* hydroxylated bixbyite In2O3(111), with 3.4 bridging OH per nm², surface In atom (bonded to 5 O, and to O of the adsorbate; 1.4 Å below the adsorbate-free surface's top heavy atom; one of 2 alike) beside the adsorbed product of the step OH* + AcOH → OAc* + H2O, coverage 0.56 per nm²: HSE06 ΔSCF on r²SCAN+rVV10 geometries (remark: its calibration, in a metal, may not carry over; the product may have lower forms) binding energy E_b of the indium 3d5/2 level with respect to the vacuum level of the surface without adsorbates (calibrated to one measured line) 448.37 eV